First-principles data

formula & space group & method & photodiode electron mobility μ_n [cm²/(V s)] & hole mobility in the photodiode [cm²/(V s)] \\
\hline
hexaindium heptasulfide & P2₁/m & AMSET (on r2SCAN's bands) & 31.1 & 26.1 \\